## BiCd2SbO6 (R3)
r²SCAN results
volume: 14 Å³/atom

## CsLa₂I₇ (Cmmm)
r2SCAN+rVV10 results
formation energy: -1.7 eV/atom

## TiTa₂AlC₂ (P6₃/mmc)
r²SCAN results
bulk modulus: 216 GPa

## Zn2SiO4 (Pbca)
r²SCAN results
shear modulus: 45 GPa
Young's modulus: 121 GPa

## CaPbO3 (Pnma)
r²SCAN results
bulk modulus: 130 GPa

## Sr₈HgBi₅ (I4̄)
DFT-LDA results
volume: 35 Å³/atom

## CuAu₆Al₂ (1 3 3) surface (Fmmm)
r2SCAN+rVV10 results
surface energy: 1.2 J/m2

## CdInAlO₄ (Imma)
r²SCAN results
formation energy: -2.2 eV/atom